First-principles data

[optB88-vdW] Hf5Se4 (No. 87): enthalpy of formation = -1.0 eV per atom